When a neutral Si_S center in N₂S₂SiV₂ [P6̄m2] (28 atoms/cell) is calculated with PBEsol, the computed energy gap between occupied and unoccupied states is 0.000 eV.
We ran r2SCAN on the (112̄0) Cd₂Th surface [P6/mmm] (thickness t = 7.5 Å) and found that its computed band gap is 0.00 eV.
We ran sX-LDA on a Bi_Te center in Cl₂Mg₂Te [R3̄m] (site fraction 1/7) and found that its computed energy gap between occupied and unoccupied states is 0.000 eV.
We ran HSE06@PBE on the (010) Ge₂N₄Si surface [P2₁/m] (thickness t = 7.6 Å) and found that its electron affinity (EA) is 4.46 eV.
When Ag₃Au₂Ni₄ [C2/m] is calculated with HSE06, the density of states within about 0.4 eV of the Fermi energy is 0.245 states/eV per atom, the degree of spin polarisation around EF is -8.01 % and the largest atomic spin magnetic moment is 1.009 μ_B.
When a neutral Va_Mn center in Co₄InMn [F4̄3m] (24 atoms/cell) is calculated with PBEsol+DMFT, the maximum long-time d-shell magnetic moment in the paramagnetic phase is 3.716 μ_B and the maximum instantaneous local moment of a d shell is 3.843 μ_B.
When a neutral Va_Zr center (site 3 of 3) in ordered Zr₀.₇₅Ti₀.₂₅Se₀.₂₅Te₁.₇₅ [P3m1] (pure-element reservoirs, 36-atom supercell) is calculated with r2SCAN+D3(BJ), the formation energy is 5.44 eV.
When GeHf₃Si₂Ti₃ [P6̄2m] is calculated with PBEsol, the E_form is -0.78 eV atom⁻¹.